compound; symmetry; case; functional; remark; volume [Å3/atom]
CsRbYTlCl6; F-43m; -; rev-vdW-DF2; -; 36.0
orthorhombic ordered W0.5Mo0.5; Cmme, no. 67; -0.8% (001) biaxial strain; EAM (force field); -; 15.6
rhombohedral ordered In0.2Ga0.4Al0.4N; R3m, no. 160; under uniaxial strain of +1.5% in the [1-100] direction; MACE-MPA-0+D3(BJ) (machine-learned potential); -; 11.8
trigonal Al3P2As; P3m1, no. 156; -; PBEsol+D3(BJ); -; 20.8
Cu6Cr2O8BrCl; P4mm; -; PET-OMat-S (machine-learned potential); -; 12.6
hexagonal In2Ni3Pd; P-6m2, no. 187; -1.5% (0001) biaxial strain; DFT-PBEsol; -; 15.5
Na12Au2CuAgO8; Amm2; -1% biaxial strain in the (001) plane; DFT-PBE; -; 18.0
trigonal CoRh; P3m1, no. 156; P3m1 ordering, 38% unlike pairs; DFT-PBEsol; -; 12.2
tetragonal Cd8PdV3; P4/mmm, no. 123; -; MACE-MPA-0 (machine-learned potential); not the ground state; 19.2
HfSnO4; Cm; -; DFT-PBEsol; -; 14.3
orthorhombic Al3Cu2Ir; Cmmm, no. 65; +1.2% (001) biaxial strain; DFT-PBEsol; -; 13.2
rhombohedral AlAg; R-3m, no. 166; under uniaxial strain of -2% in the [1-100] direction; DFT-PBEsol; -; 16.2